First-principles data

When ordered Hf0.5Zr0.5O2 (Pc, monoclinic) is calculated with SevenNet-0 (machine-learned potential), the mixing energy relative to HfO2 and ZrO2 in the P21/c structure is -0.203 meV atom⁻¹.